First-principles data

PET-OMAD-S (machine-learned potential) predicts that NaZnSb (P4/nmm) (+2% (001) biaxial strain) has an E(ε) − E(0) of 4.017 meV/atom and an average in-plane normal stress (+ tensile, − compressive) of 1.300 GPa.